Calculated properties

Hf3O8W (P-6m2, no. 187)
functional: rVV10
remark: without LO-TO splitting
highest Γ-point phonon frequency: 695 cm⁻¹

Ge2O7ScY (C2, no. 5), -2.4% equibiaxial strain in (001), other strain components zero
functional: HSE06
mean NN distance: 1.801 Å
minimum distance from O to its nearest neighbors: 1.725 Å
longest O–neighbour distance in the first coordination sphere: 1.749 Å

GaSeI (P21/m)
functional: r2SCAN+D3(BJ)
mass per unit volume: 4.714 g cm⁻³
mean NN distance: 2.477 Å
a-axis lattice constant: 5.226 Å
cell length b: 3.946 Å
c lattice constant: 9.418 Å
β angle of the conventional unit cell: 91.04 degrees
expt.: GaSeI (phase not stated): density 4.23 g/cm³

TaTi2Zr (Fm-3m, no. 225)
functional: LDA
electronic density of states near the Fermi level (within about 0.2 eV): 1.839 states/eV per atom
average vF: 3.550 10⁵ m/s